{"formula": "RbScI4O12", "sg": "C2, #5", "xc": "HSE06", "computed energy gap [eV]": 4.98}
{"formula": "HfTa2W8", "sg": "C2/m, #12", "case": "+1.5% uniaxial strain along [001]", "xc": "r2SCAN", "longest Ta–X distance (X = first-shell neighbor) [Å]": 3.257, "mean lateral strain ε_lat [%]": -0.456}
{"formula": "NbW5Mo", "sg": "Fmm2, #42", "case": "+1% biaxial strain in the (010) plane", "xc": "r2SCAN", "volume per atom [Å³/atom]": 16.3}
{"formula": "Ga4BPAs4", "sg": "Imm2", "case": "-1% biaxial strain in the (100) plane", "xc": "HSE06", "a-axis length [Å]": 3.842, "b-axis lattice constant [Å]": 3.798, "c [Å]": 27.43, "theoretical density [g/cm³]": 5.148, "avg. NN distance r_NN [Å]": 2.329, "distance from gallium to the closest atom in its first coordination shell [Å]": 2.346}